Computed values

compound; case; theory; remark; defect transition level (0/-1) above EV of Al0.25Ga0.75N [eV]; thermodynamic transition level (0/-1), energy below the conduction band edge of Al0.25Ga0.75N [eV]; trap energy ET − EV for the 0/-1 transition, with respect to the a-SiO2 valence band [eV]; thermodynamic transition level (0/-1), energy below the conduction band minimum of amorphous SiO2 [eV]
Al on Si's site near the interface of SiO2 on the polar faces of Al0.25Ga0.75N; 2.4 Å into the amorphous SiO2 from interface 1, the metal face, (0001), of Al0.25Ga0.75N against SiO2, at a site bonded to 4 O; HSE06; "one site in one model; this method missed its lab check"; 0.27; 3.45; 1.28; 6.20